Relaxed structures from a DFT study of Au on Al's site in Ga7AlAs8 (F-43m)

They can include metastable forms and reference structures, such as a clean host or a free molecule. Learned potentials proposed many of the starting structures, and made any amorphous part.

A periodic cell (Al3As32AuGa28, atomic moments summing to 1.2 μB), relaxed in r2SCAN:
64
Lattice="0 11.3396 0 -11.3396 0 0 0 0 11.3396" pbc="T T T"
Ga -8.501 2.835 -0.001
Ga -5.671 5.665 0
As -7.088 1.411 1.412
As -1.413 1.42 1.414
As -9.924 4.248 1.412
As -4.245 4.258 1.42
As -7.077 7.091 1.421
As -1.4 7.094 1.398
As -9.916 9.923 1.414
As -4.241 9.936 1.398
Ga -8.501 0 2.837
Ga -2.825 -0.001 2.824
Ga -11.336 2.835 2.837
Ga -5.661 2.841 2.835
Ga -8.495 5.676 2.835
Ga -2.822 5.705 2.821
Ga -11.337 8.511 2.824
Ga -5.629 8.514 2.821
As -4.25 1.411 4.248
As -1.421 4.259 4.246
As -9.926 7.086 4.248
As -4.209 7.125 4.208
As -7.076 9.914 4.245
As -1.399 9.937 4.24
As -9.934 1.402 4.25
As -7.128 4.208 4.255
Au -5.637 5.698 5.636
Ga -2.822 8.514 5.628
Ga -8.517 2.818 5.667
Ga -2.838 2.842 5.66
Ga -11.338 5.665 5.669
Ga -8.494 8.498 5.659
Ga -5.67 11.338 5.668
Al 0 11.335 5.657
As -7.088 1.411 7.087
As -1.414 1.413 7.087
As -9.924 4.247 7.087
As -4.258 4.21 7.129
As -7.126 7.078 7.129
As -1.421 7.09 7.074
As -9.922 9.92 7.088
As -4.246 9.915 7.074
Ga -2.837 -0.001 8.501
Ga -11.338 2.833 8.501
Ga -5.669 2.818 8.517
Ga -8.518 5.667 8.517
Ga -2.836 5.678 8.495
Ga -11.337 8.499 8.501
Ga -5.659 8.501 8.495
Ga -8.503 11.338 8.501
As -9.922 1.414 9.924
As -4.251 1.403 9.932
As -7.088 4.248 9.923
As -1.414 4.247 9.921
As -9.933 7.085 9.932
As -4.251 7.085 9.927
As -7.09 9.922 9.922
As -1.414 9.922 9.915
Ga -11.337 -0.001 11.337
Ga -2.836 2.834 11.336
Al -0.001 5.68 11.338
Ga -8.503 8.5 11.336
Ga -2.825 8.511 11.336
Al -5.655 11.334 11.338

A periodic cell (Al3As32AuGa28, charge +2), relaxed in r2SCAN:
64
Lattice="0 11.3396 0 -11.3396 0 0 0 0 11.3396" pbc="T T T"
Al -0.001 5.693 0
Ga -2.82 8.516 -0.001
Al -5.643 11.334 0
As -7.094 1.414 1.416
As -1.416 1.419 1.413
As -9.921 4.24 1.417
As -4.248 4.264 1.419
As -7.073 7.089 1.42
As -1.402 7.098 1.402
As -9.915 9.921 1.415
As -4.237 9.934 1.401
Ga -8.498 0.003 2.834
Ga -11.335 2.837 2.834
Ga -5.635 2.842 2.83
Ga -8.493 5.699 2.831
Ga -2.816 5.702 2.814
Ga -11.338 8.515 2.82
Ga -5.631 8.519 2.813
Ga -2.82 11.338 2.82
As -9.93 1.407 4.246
As -1.421 4.265 4.246
As -4.229 7.106 4.223
As -7.069 9.914 4.245
As -1.404 9.932 4.236
As -4.252 1.404 4.251
As -7.132 4.203 4.27
As -9.931 7.084 4.251
Ga -2.834 2.845 5.634
Au -5.646 5.689 5.645
Ga -8.49 8.503 5.633
Ga -2.817 8.518 5.632
Al 0 11.334 5.642
Ga -5.673 0.003 5.672
Ga -8.522 2.813 5.684
Ga -11.334 5.664 5.673
As -7.09 1.406 7.091
As -1.418 1.415 7.092
As -9.929 4.245 7.09
As -4.277 4.205 7.135
As -7.13 7.06 7.135
As -1.422 7.089 7.07
As -9.92 9.917 7.093
As -4.247 9.915 7.069
Ga -2.834 0.003 8.497
Ga -5.684 2.811 8.526
Ga 0.001 2.834 8.501
Ga -8.524 5.652 8.526
Ga -2.832 5.701 8.495
Ga -11.335 8.503 8.498
Ga -5.633 8.505 8.495
Ga -8.503 11.337 8.501
As -9.927 1.41 9.925
As -4.246 1.404 9.93
As -7.091 4.244 9.93
As -1.418 4.241 9.919
As -9.931 7.089 9.929
As -4.251 7.084 9.933
As -7.095 9.918 9.918
As -1.416 9.921 9.914
Ga -11.334 0.001 11.334
Ga -8.502 2.833 11.338
Ga -2.834 2.837 11.334
Ga -5.674 5.663 11.335
Ga -8.499 8.503 11.333

A periodic cell (Al3As32AuGa28, charge +2, atomic moments summing to 1.2 μB), relaxed in r2SCAN:
64
Lattice="0 11.3396 0 -11.3396 0 0 0 0 11.3396" pbc="T T T"
Ga -11.336 0 -0.001
Al -5.649 -0.001 0
Ga -8.498 2.838 0
Ga -2.835 2.838 0
Al -11.336 5.687 -0.001
Ga -5.661 5.676 0.003
Ga -8.498 8.502 0.001
As -7.091 1.418 1.415
As -1.413 1.419 1.411
As -9.919 4.245 1.414
As -4.251 4.258 1.428
As -7.078 7.085 1.428
As -1.411 7.094 1.401
As -9.917 9.923 1.412
As -4.241 9.925 1.402
Ga -8.493 0.005 2.833
Ga -2.82 0.006 2.82
Ga -11.331 2.843 2.833
Ga -2.812 5.711 2.837
Ga -11.331 8.516 2.82
Ga -5.624 8.523 2.837
Ga -5.644 2.84 2.852
Ga -8.495 5.69 2.851
As -9.944 1.392 4.237
As -4.246 1.399 4.249
As -1.415 4.256 4.243
As -9.937 7.089 4.248
As -7.08 9.92 4.243
As -1.397 9.939 4.228
As -7.161 4.173 4.285
As -4.197 7.137 4.253
Ga -2.806 2.822 5.643
Au -5.656 5.68 5.614
Ga -8.515 8.529 5.642
Al -11.336 0 5.663
Ga -5.664 0.003 5.671
Ga -8.544 2.789 5.696
Ga -11.333 5.672 5.671
Ga -2.782 8.55 5.658
As -7.098 1.394 7.09
As -1.415 1.407 7.094
As -9.941 4.237 7.089
As -4.246 4.187 7.08
As -7.15 7.089 7.079
As -1.416 7.085 7.075
As -9.928 9.921 7.094
As -4.25 9.918 7.072
Ga -2.832 0.003 8.505
Ga -11.338 2.832 8.514
Ga -5.668 2.826 8.507
Ga -8.511 5.669 8.506
Ga -2.833 5.682 8.482
Ga -11.333 8.505 8.507
Ga -5.655 8.503 8.479
Ga -8.504 11.337 8.514
As -9.926 1.41 9.928
As -4.254 1.409 9.923
As -7.093 4.243 9.914
As -1.423 4.243 9.921
As -9.927 7.083 9.923
As -4.26 7.077 9.909
As -7.093 9.913 9.921
As -1.419 9.919 9.914
Ga -2.825 8.512 11.332

A periodic cell (Al3As32AuGa28, charge -2), relaxed in r2SCAN:
64
Lattice="0 11.3396 0 -11.3396 0 0 0 0 11.3396" pbc="T T T"
Ga -11.332 0.007 0.007
Al -5.659 0.005 0.012
Ga -2.833 2.844 0.008
Al -11.334 5.681 0.012
Ga -5.664 5.676 0.007
Ga -8.496 8.507 0.008
Ga -2.834 8.506 0.004
As -7.085 1.409 1.407
As -1.414 1.423 1.427
As -9.931 4.255 1.407
As -4.248 4.258 1.438
As -7.082 7.092 1.438
As -1.397 7.095 1.411
As -9.916 9.925 1.428
As -4.244 9.943 1.411
Ga -8.496 0.004 2.847
Ga -2.833 0.008 2.848
Ga -11.336 2.843 2.847
Ga -5.711 2.845 2.845
Ga -8.495 5.629 2.845
Ga -2.836 5.724 2.848
Ga -11.332 8.506 2.848
Ga -5.616 8.504 2.848
As -7.096 4.244 4.239
As -4.222 7.119 4.238
As -9.937 1.403 4.259
As -4.247 1.437 4.263
As -1.426 4.259 4.261
As -9.902 7.093 4.263
As -7.081 9.914 4.261
As -1.395 9.945 4.261
Ga -8.488 2.852 5.62
Ga -2.834 8.506 5.633
Al -11.335 0.005 5.678
Ga -5.665 0.007 5.675
Ga -2.831 2.845 5.726
Ga -11.333 5.675 5.675
Au -5.644 5.694 5.665
Ga -8.494 8.509 5.726
As -7.075 1.445 7.088
As -1.391 1.41 7.101
As -4.223 4.241 7.114
As -9.895 4.264 7.088
As -7.098 7.116 7.114
As -1.423 7.09 7.094
As -9.929 9.948 7.101
As -4.25 9.917 7.094
Ga -8.487 0.019 8.504
Ga -2.834 0.004 8.509
Ga -11.321 2.852 8.504
Ga -5.61 2.852 8.502
Ga -2.831 5.63 8.508
Ga -8.488 5.73 8.502
Ga -11.335 8.507 8.509
Ga -5.71 8.509 8.508
As -9.913 1.427 9.928
As -4.246 1.404 9.95
As -7.075 4.264 9.91
As -1.391 4.258 9.945
As -9.936 7.094 9.949
As -4.248 7.091 9.918
As -7.083 9.949 9.945
As -1.414 9.927 9.93
Ga -8.489 2.851 11.337

A periodic cell (Al3As32AuGa28, charge -1, atomic moments summing to 0.6 μB), relaxed in r2SCAN:
64
Lattice="0 11.3396 0 -11.3396 0 0 0 0 11.3396" pbc="T T T"
Al 0 5.677 0.002
Al -5.66 11.334 0.002
As -7.081 1.417 1.415
As -1.414 1.42 1.416
As -9.918 4.254 1.415
As -4.246 4.26 1.421
As -7.075 7.09 1.422
As -1.404 7.09 1.395
As -9.916 9.923 1.415
As -4.246 9.931 1.396
Ga -8.498 0.003 2.838
Ga -11.333 2.838 2.838
Ga -2.828 5.711 2.833
Ga -5.624 8.508 2.834
Ga -0.001 8.506 2.825
Ga -2.83 11.335 2.826
Ga -5.663 2.847 2.852
Ga -8.49 5.674 2.852
As -1.424 4.25 4.246
As -4.225 7.11 4.212
As -7.085 9.913 4.247
As -1.401 9.934 4.242
As -9.931 1.405 4.253
As -4.24 1.411 4.253
As -7.112 4.225 4.261
As -9.927 7.096 4.254
Ga -2.834 8.504 5.622
Ga -8.507 2.829 5.664
Ga -2.807 2.813 5.693
Au -5.635 5.7 5.683
Ga 0 5.664 5.666
Ga -8.522 8.527 5.693
Ga -5.671 11.337 5.666
Al 0 11.334 5.662
As -7.083 1.418 7.093
As -1.393 1.392 7.09
As -4.231 4.178 7.077
As -9.919 4.253 7.093
As -7.157 7.104 7.078
As -1.426 7.086 7.075
As -9.943 9.941 7.09
As -4.25 9.911 7.076
Ga -8.503 0 8.501
Ga -11.335 2.832 8.502
Ga -5.63 2.829 8.5
Ga -2.843 5.637 8.472
Ga -8.507 5.704 8.5
Ga -5.697 8.492 8.473
Ga 0 8.499 8.501
Ga -2.837 11.337 8.502
As -9.915 1.421 9.928
As -4.252 1.395 9.939
As -1.41 4.249 9.925
As -7.082 4.253 9.901
As -9.94 7.084 9.939
As -4.257 7.077 9.895
As -7.087 9.925 9.924
As -1.418 9.918 9.918
Ga -11.337 0 11.337
Ga -8.49 2.846 11.336
Ga -2.838 2.834 11.336
Ga -5.669 5.667 11.331
Ga -8.502 8.498 11.337
Ga -2.838 8.498 11.326

A periodic cell (Al3As32AuGa28, charge +1, atomic moments summing to 0.6 μB), relaxed in r2SCAN:
64
Lattice="0 11.3396 0 -11.3396 0 0 0 0 11.3396" pbc="T T T"
Ga -11.336 0.001 -0.001
Ga -5.671 5.665 -0.001
Al -5.647 11.336 -0.001
As -7.09 1.417 1.416
As -1.415 1.421 1.413
As -9.919 4.246 1.416
As -4.244 4.264 1.421
As -7.071 7.092 1.421
As -1.403 7.093 1.399
As -9.915 9.922 1.413
As -4.243 9.932 1.398
Ga -8.498 0.004 2.837
Ga -11.333 2.838 2.837
Ga -5.636 2.846 2.843
Ga -8.489 5.699 2.843
Ga -2.816 5.704 2.827
Ga -5.629 8.52 2.828
Ga 0 8.515 2.82
Ga -2.821 11.336 2.82
As -9.933 1.403 4.246
As -4.244 1.403 4.248
As -1.42 4.256 4.246
As -9.934 7.09 4.248
As -4.221 7.113 4.218
As -7.079 9.915 4.245
As -1.399 9.937 4.237
As -7.136 4.199 4.269
Au -5.645 5.691 5.642
Ga -2.815 8.52 5.632
Ga -5.671 0.001 5.668
Ga -8.524 2.81 5.686
Ga -2.82 2.83 5.656
Ga -11.335 5.664 5.669
Ga -8.506 8.515 5.655
Al 0.001 11.335 5.656
As -7.091 1.402 7.09
As -1.409 1.408 7.092
As -9.932 4.244 7.09
As -4.265 4.188 7.106
As -7.148 7.071 7.106
As -1.421 7.089 7.07
As -9.927 9.925 7.093
As -4.247 9.915 7.069
Ga -2.833 0.003 8.503
Ga -11.338 2.831 8.507
Ga -5.674 2.815 8.516
Ga -8.521 5.662 8.516
Ga -2.837 5.687 8.484
Ga -11.334 8.503 8.504
Ga -5.649 8.5 8.484
Ga -8.505 11.338 8.508
As -9.922 1.414 9.931
As -4.251 1.406 9.929
As -1.421 4.244 9.916
As -7.085 4.251 9.919
As -9.93 7.086 9.929
As -4.256 7.08 9.918
As -7.092 9.915 9.916
As -1.418 9.919 9.915
Ga -8.494 2.842 11.338
Ga -2.836 2.837 11.337
Al 0.001 5.689 11.338
Ga -8.499 8.501 11.338
Ga -2.825 8.51 11.336

A periodic cell (Al7As64AuGa56, atomic moments summing to 1.2 μB), relaxed in r2SCAN:
128
Lattice="-11.3396 0 11.3396 0 11.3396 11.3396 -11.3396 11.3396 0" pbc="T T T"
As -1.415 1.409 1.421
As -4.253 4.252 1.416
As -7.085 7.087 1.42
As -9.917 9.923 1.418
Ga -5.67 2.834 2.835
Ga -8.504 5.668 2.835
Ga -11.334 8.506 2.836
As -9.921 12.756 4.245
As -4.249 1.414 4.25
As -7.082 4.257 4.253
As -1.415 4.251 4.253
As -9.918 7.089 4.252
As -4.251 7.089 4.251
As -12.748 9.922 4.251
As -7.083 9.929 4.255
Ga -8.502 2.835 5.664
Ga -11.34 5.675 5.668
Al -5.669 5.677 5.667
Ga -8.503 8.51 5.669
Al -11.339 11.347 5.67
Ga -14.173 14.173 5.671
As -7.084 1.416 7.083
As -9.921 4.253 7.082
As -4.253 4.258 7.079
As -12.752 7.085 7.092
As -7.086 7.091 7.084
As -1.417 7.087 7.085
As -15.591 9.914 7.083
As -9.918 9.935 7.079
As -4.255 9.929 7.082
As -12.755 12.756 7.087
As -7.075 12.79 7.079
As -9.919 15.593 7.083
Ga -11.334 2.834 8.505
Ga -14.131 5.651 8.546
Ga -8.504 5.672 8.501
Ga -11.334 8.511 8.497
Ga -5.67 8.51 8.502
Ga -14.175 11.335 8.501
Ga -8.496 11.354 8.493
Ga -17.002 14.175 8.5
Ga -11.339 14.174 8.503
Ga -14.173 17.006 8.503
Ga -8.502 16.999 8.505
As -9.915 1.408 9.917
As -7.083 4.252 9.917
As -15.583 7.085 9.927
As -9.921 7.093 9.916
As -4.25 7.089 9.916
As -18.421 9.921 9.926
As -12.755 9.924 9.92
As -7.082 9.937 9.914
As -1.412 9.921 9.919
As -4.241 12.75 9.93
As -15.588 12.755 9.919
As -9.921 12.761 9.919
As -12.752 15.594 9.922
As -7.081 15.592 9.921
As -9.922 18.434 9.925
As -12.723 4.243 9.952
Ga -14.168 2.834 11.342
Ga -8.504 2.834 11.335
Ga -17.008 5.673 11.338
Al -11.338 5.682 11.337
Ga -5.669 5.675 11.335
Ga -19.838 8.505 11.341
Ga -14.177 8.512 11.344
Ga -8.502 8.514 11.327
Ga -2.833 8.507 11.334
Ga -22.675 11.338 11.339
Al -17.006 11.347 11.336
Ga -11.34 11.343 11.338
Al -5.668 11.347 11.338
Ga -14.174 14.175 11.335
Ga -8.504 14.176 11.34
Al -11.338 17.004 11.336
As -9.95 4.245 12.723
As -7.096 7.091 12.741
As -4.252 9.928 12.744
As -12.76 7.092 12.757
As -15.597 9.934 12.759
As -9.923 9.926 12.753
As -18.429 12.756 12.752
As -12.758 12.763 12.757
As -7.088 12.758 12.755
As -15.592 15.594 12.751
As -9.924 15.596 12.754
As -12.749 18.436 12.75
Ga -8.547 5.664 14.126
Ga -11.337 2.835 14.172
Ga -14.173 5.67 14.174
Ga -17.008 8.509 14.175
Ga -11.348 8.513 14.175
Ga -5.671 8.5 14.16
Ga -19.839 11.342 14.175
Ga -8.503 11.339 14.174
Ga -14.184 11.355 14.182
Ga -17.027 14.197 14.177
Ga -11.34 14.178 14.176
Ga -14.17 17 14.167
Ga -14.173 22.67 14.174
As -18.491 15.628 15.517
As -9.93 7.088 15.58
As -12.762 9.935 15.595
As -7.087 9.917 15.586
As -15.599 12.789 15.602
As -9.922 12.758 15.588
As -12.759 15.596 15.595
As -15.582 18.446 15.557
Ga -11.335 5.673 17.007
Ga -14.174 8.509 17.008
Al -11.338 11.346 17.006
Ga -17.009 11.357 17.009
Ga -19.834 14.198 16.99
Ga -14.175 14.193 17.041
Au -16.991 16.925 17.014
Ga -19.845 19.833 17.003
Ga -14.176 19.827 17.011
Ga -17.008 22.673 17.005
As -9.927 9.925 18.419
As -12.748 12.753 18.431
As -18.448 18.442 18.435
As -15.523 15.608 18.5
Ga -11.336 8.504 19.838
Ga -14.171 11.341 19.842
Ga -16.975 14.187 19.848
Ga -17.005 19.827 19.841
Ga -19.838 22.669 19.838

A periodic cell (Al7As64AuGa56, charge +2), relaxed in r2SCAN:
128
Lattice="-11.3396 0 11.3396 0 11.3396 11.3396 -11.3396 11.3396 0" pbc="T T T"
Ga -2.825 2.834 0.008
Ga -5.662 5.675 0.011
As -1.415 1.404 1.422
As -4.247 4.253 1.419
As -7.08 7.093 1.423
As -9.912 9.934 1.416
Ga -5.669 2.834 2.835
Ga -8.498 5.667 2.834
Ga -11.325 8.504 2.838
As -1.416 4.253 4.249
As -4.247 7.093 4.249
As -9.912 12.774 4.239
As -4.249 1.417 4.25
As -7.077 4.26 4.25
As -9.909 7.095 4.25
As -12.751 9.918 4.25
As -7.079 9.934 4.253
Ga -8.494 2.837 5.66
Ga -2.834 2.835 5.669
Ga -11.322 5.677 5.667
Al -5.665 5.678 5.664
Ga -8.496 8.512 5.67
Al -11.334 11.351 5.677
As -7.077 1.418 7.078
As -9.912 4.255 7.081
As -4.249 4.261 7.077
As -12.729 7.087 7.101
As -7.081 7.094 7.081
As -1.419 7.093 7.081
As -15.591 9.908 7.077
As -9.908 9.947 7.076
As -4.25 9.935 7.081
As -12.759 12.757 7.083
As -7.063 12.808 7.072
As -9.934 15.603 7.084
Ga -11.324 2.835 8.499
Ga -5.658 2.837 8.493
Ga -8.498 5.676 8.496
Ga -2.832 5.667 8.498
Ga -11.317 8.525 8.504
Ga -5.67 8.513 8.496
Ga -14.169 11.33 8.499
Ga -8.492 11.363 8.492
Ga -11.346 14.163 8.505
Ga -8.529 16.972 8.537
Ga -14.097 5.663 8.575
As -9.906 1.405 9.908
As -7.081 4.255 9.91
As -15.569 7.087 9.942
As -9.914 7.098 9.911
As -4.249 7.096 9.909
As -18.416 9.917 9.917
As -12.752 9.929 9.92
As -7.077 9.948 9.907
As -1.41 9.931 9.916
As -15.586 12.755 9.908
As -9.919 12.766 9.918
As -4.234 12.767 9.925
As -12.751 15.598 9.916
As -7.08 15.598 9.936
As -9.927 18.451 9.931
As -12.705 4.236 9.963
Ga -8.497 2.836 11.325
Al -11.335 5.695 11.334
Ga -5.669 5.678 11.32
Ga -19.83 8.505 11.344
Ga -8.507 8.529 11.311
Ga -2.835 8.505 11.328
Ga -22.67 11.339 11.335
Al -16.993 11.35 11.334
Ga -11.337 11.342 11.337
Al -5.671 11.35 11.335
Ga -14.164 14.161 11.319
Ga -8.505 14.163 11.35
Al -11.336 16.991 11.335
Ga -14.167 8.524 11.356
As -9.959 4.24 12.707
As -7.103 7.096 12.721
As -4.249 9.923 12.749
As -15.585 15.6 12.728
As -12.741 18.451 12.743
As -12.758 7.097 12.757
As -15.596 9.944 12.763
As -9.922 9.93 12.751
As -18.428 12.772 12.753
As -12.755 12.767 12.755
As -7.083 12.756 12.759
As -9.918 15.599 12.753
Ga -8.574 5.681 14.094
Ga -14.138 16.968 14.138
Ga -11.34 2.837 14.17
Ga -14.171 5.673 14.173
Ga -17.001 8.511 14.177
Ga -11.357 8.526 14.166
Ga -5.683 8.475 14.157
Ga -19.831 11.348 14.176
Ga -8.5 11.332 14.17
Ga -14.18 11.36 14.18
Ga -17.002 14.213 14.173
Ga -11.323 14.164 14.167
Ga -14.179 22.663 14.181
As -18.5 15.682 15.499
As -15.556 18.416 15.536
As -9.943 7.094 15.569
As -12.764 9.946 15.596
As -7.079 9.909 15.587
As -15.602 12.805 15.606
As -9.91 12.757 15.588
As -12.736 15.6 15.589
Ga -11.346 5.677 17
Ga -14.174 8.512 17.003
Al -11.335 11.35 16.995
Ga -17.005 11.351 17.007
Ga -19.832 14.215 17.01
Ga -14.17 14.209 17.018
Au -16.996 16.953 17.007
Ga -19.84 19.809 16.984
Ga -14.168 19.804 17.029
Ga -17.005 22.668 17.002
As -9.917 9.921 18.416
As -12.75 12.77 18.431
As -15.51 15.67 18.504
As -18.462 18.412 18.453
Ga -11.338 8.505 19.831
Ga -14.17 11.346 19.837
Ga -16.987 14.204 19.849
Ga -16.981 19.804 19.842
Ga -19.825 22.661 19.826

A periodic cell (Al7As64AuGa56, charge -1, atomic moments summing to 0.6 μB), relaxed in r2SCAN:
128
Lattice="-11.3396 0 11.3396 0 11.3396 11.3396 -11.3396 11.3396 0" pbc="T T T"
As -1.413 1.415 1.415
As -4.251 4.253 1.408
As -7.085 7.085 1.412
As -9.922 9.911 1.409
Ga -5.669 2.839 2.83
Ga -8.507 11.333 2.825
As -4.249 1.42 4.247
As -9.934 12.735 4.242
As -7.081 4.258 4.254
As -1.412 4.254 4.251
As -9.921 7.085 4.25
As -4.25 7.089 4.252
As -12.737 9.936 4.25
As -7.084 9.923 4.252
Ga -5.669 0.002 5.668
Ga -8.504 2.839 5.669
Ga -2.834 2.84 5.669
Al -5.669 5.678 5.669
Ga -14.168 8.523 5.657
Ga -8.503 8.505 5.668
Al -11.34 11.346 5.67
As -7.088 1.421 7.09
As -9.925 4.253 7.087
As -4.255 4.26 7.085
As -12.768 7.084 7.087
As -7.085 7.089 7.09
As -1.415 7.086 7.088
As -15.583 9.938 7.092
As -9.921 9.925 7.083
As -4.252 9.924 7.087
As -12.751 12.768 7.089
As -7.082 12.768 7.084
As -9.902 15.59 7.072
Ga -11.341 2.831 8.512
Ga -5.668 2.84 8.508
Ga -8.503 5.668 8.508
Ga -17.014 8.515 8.5
Ga -11.342 8.499 8.497
Ga -5.665 8.506 8.509
Ga -8.495 11.341 8.499
Ga -2.825 11.332 8.511
Ga -14.174 11.354 8.508
Ga -11.331 14.189 8.501
Ga -14.173 17.011 8.508
As -9.917 1.415 9.922
As -12.733 4.253 9.94
As -7.082 4.257 9.931
As -15.587 7.084 9.906
As -9.918 7.09 9.922
As -4.251 7.086 9.928
As -18.421 9.933 9.933
As -12.757 9.925 9.921
As -7.082 9.924 9.926
As -1.409 9.911 9.924
As -4.241 12.734 9.934
As -15.589 12.769 9.932
As -9.92 12.761 9.92
As -12.754 15.598 9.928
As -7.072 15.588 9.899
As -9.911 18.421 9.911
Al -11.337 5.673 11.34
Ga -14.183 8.5 11.333
Ga -8.495 8.499 11.348
Ga -22.675 11.338 11.337
Al -17.01 11.346 11.337
Ga -11.34 11.344 11.341
Al -5.666 11.346 11.34
Ga -19.847 14.174 11.346
Ga -8.498 14.188 11.328
Al -11.337 17.013 11.338
Ga -14.172 19.846 11.345
Ga -14.181 14.191 11.356
Ga -17.008 17.016 11.359
As -9.936 4.256 12.739
As -4.25 9.938 12.738
As -18.431 12.739 12.745
As -7.089 12.765 12.748
As -12.757 7.091 12.756
As -7.086 7.087 12.777
As -15.595 9.927 12.754
As -9.922 9.926 12.758
As -12.76 12.764 12.762
As -15.606 15.595 12.785
As -9.926 15.597 12.751
As -12.762 18.425 12.763
Ga -11.332 2.835 14.167
Ga -14.173 5.669 14.171
Ga -17.008 8.506 14.17
Ga -11.337 8.501 14.182
Ga -5.653 8.524 14.172
Ga -14.183 11.345 14.182
Ga -8.505 11.353 14.173
Ga -17.058 14.17 14.185
Ga -11.35 14.191 14.181
Ga -19.839 16.963 14.18
Ga -14.211 17.028 14.216
Ga -8.502 17.008 14.171
Ga -11.34 19.844 14.172
Ga -14.168 22.676 14.168
As -9.908 7.085 15.589
As -12.756 9.927 15.595
As -7.091 9.936 15.583
As -15.595 12.772 15.597
As -9.928 12.767 15.59
As -18.456 15.572 15.57
As -12.778 15.594 15.608
As -15.599 18.504 15.601
Ga -14.171 8.507 17.011
Ga -8.501 8.517 17.015
Ga -17.008 11.35 17.01
Al -11.336 11.344 17.009
Ga -19.839 14.162 16.96
Ga -22.666 17.014 17.008
Au -16.99 16.969 17.002
Ga -11.349 17.013 17.009
Ga -14.179 14.166 17.058
As -9.933 9.934 18.423
As -12.741 12.737 18.435
As -18.413 18.49 18.413
As -15.562 15.568 18.462
Ga -16.959 14.161 19.839
Ga -19.802 17.017 19.801
Ga -14.171 16.963 19.843
Ga -22.669 19.843 19.841
Ga -19.844 22.673 19.847
Ga -14.165 14.171 22.671
Ga -17.008 17.012 22.662
Ga -19.839 19.843 22.669

A periodic cell (Al7As64AuGa56, charge +1, atomic moments summing to 0.6 μB), relaxed in r2SCAN:
128
Lattice="-11.3396 0 11.3396 0 11.3396 11.3396 -11.3396 11.3396 0" pbc="T T T"
As -1.406 1.417 1.42
As -4.248 4.256 1.414
As -7.08 7.087 1.419
As -9.914 9.923 1.416
Ga -5.669 2.839 2.832
Ga -8.5 5.669 2.835
Ga -11.329 8.503 2.839
Ga -14.17 11.339 2.834
As -4.247 1.424 4.248
As -4.248 7.091 4.25
As -12.744 9.93 4.247
As -9.913 12.76 4.244
As -7.079 4.26 4.253
As -1.413 4.257 4.251
As -9.915 7.088 4.254
As -7.08 9.924 4.255
Ga -5.668 0.005 5.664
Ga -8.501 2.841 5.664
Ga -2.831 2.839 5.671
Ga -11.337 5.676 5.672
Al -5.666 5.679 5.667
Ga -14.174 8.498 5.676
Ga -8.501 8.508 5.672
Al -11.335 11.35 5.677
As -7.083 1.425 7.085
As -9.918 4.257 7.085
As -4.25 4.261 7.081
As -12.759 7.085 7.09
As -7.083 7.092 7.086
As -1.415 7.087 7.083
As -15.588 9.933 7.084
As -9.92 9.932 7.081
As -4.249 9.925 7.085
As -12.753 12.764 7.087
As -7.072 12.778 7.086
As -9.916 15.598 7.078
Ga -11.331 2.837 8.507
Ga -5.66 2.841 8.502
Ga -14.139 5.64 8.537
Ga -8.502 5.676 8.503
Ga -16.991 8.498 8.503
Ga -11.338 8.508 8.499
Ga -5.669 8.509 8.504
Ga -19.834 11.336 8.499
Ga -14.169 11.345 8.506
Ga -8.5 11.343 8.5
Ga -2.824 11.331 8.505
Ga -11.337 14.174 8.505
Ga -14.171 17.008 8.503
As -9.911 1.416 9.92
As -7.082 4.258 9.92
As -15.58 7.085 9.92
As -9.922 7.094 9.916
As -4.249 7.089 9.918
As -18.422 9.93 9.927
As -12.755 9.928 9.919
As -7.082 9.934 9.919
As -1.402 9.917 9.922
As -4.23 12.741 9.938
As -15.587 12.764 9.921
As -9.92 12.764 9.919
As -12.751 15.598 9.922
As -7.069 15.591 9.916
As -9.91 18.436 9.918
As -12.72 4.247 9.952
Ga -14.162 2.836 11.342
Ga -8.498 2.839 11.339
Ga -17.003 5.673 11.336
Al -11.334 5.682 11.34
Ga -5.671 5.679 11.338
Ga -19.83 8.501 11.34
Ga -14.173 8.51 11.341
Ga -8.508 8.514 11.327
Ga -2.833 8.503 11.335
Ga -22.669 11.339 11.338
Al -16.997 11.349 11.338
Ga -11.34 11.342 11.338
Al -5.672 11.347 11.338
Ga -14.169 14.175 11.336
Ga -8.504 14.177 11.338
Al -11.336 16.997 11.338
As -9.94 4.251 12.73
As -7.098 7.097 12.744
As -4.243 9.939 12.74
As -12.757 7.095 12.755
As -15.593 9.933 12.756
As -9.924 9.931 12.753
As -18.427 12.759 12.755
As -12.757 12.767 12.758
As -7.086 12.766 12.752
As -15.596 15.599 12.753
As -9.922 15.601 12.755
As -12.755 18.439 12.761
Ga -8.53 5.662 14.14
Ga -5.683 8.523 14.146
Ga -14.17 5.673 14.171
Ga -17.002 8.507 14.173
Ga -11.346 8.512 14.17
Ga -19.834 11.338 14.176
Ga -14.176 11.345 14.177
Ga -8.511 11.354 14.166
Ga -22.67 14.181 14.175
Ga -17.01 14.183 14.18
Ga -11.342 14.182 14.175
Ga -14.185 16.991 14.185
As -18.465 15.634 15.539
As -9.925 7.093 15.579
As -12.757 9.934 15.594
As -7.091 9.941 15.579
As -15.593 12.778 15.603
As -9.925 12.77 15.589
As -12.764 15.6 15.606
As -15.605 18.485 15.555
Ga -11.334 5.675 17.003
Ga -14.171 8.508 17.005
Ga -8.51 8.512 16.988
Ga -17.007 11.344 17.01
Al -11.335 11.347 17
Ga -19.827 14.185 17.003
Ga -14.166 14.168 17.04
Au -16.966 16.969 17.033
As -9.926 9.935 18.424
As -12.74 12.748 18.438
As -18.442 18.476 18.419
As -15.538 15.593 18.491
Ga -19.823 16.984 19.831
Ga -22.67 19.838 19.833
Ga -16.968 14.158 19.858
